Computed values

Q: What does LAK on r²SCAN geometries give for a Ga atom (bonded to 4 O; 3.04 Å from the defect) at an O vacancy holding one H (charge -1; as H on metal; the missing O was bonded to 3 In and 1 Ga; nearest metals Zn at 1.4 Å, In at 1.8 Å, In at 2.3 Å, Ga at 3.0 Å and Ga at 3.5 Å) in a-InGaZnO4 at a low density of 5.53 g/cm³ (remark: such values missed their lab check; a learned potential made the glass; metals trap two of the electrons, and in HSE06 such forms are almost never as stable as charge +1; includes a lasting rearrangement of the glass)?
A: The quadrupole interaction constant C_Q of the ⁷¹Ga nucleus is -7.1 MHz.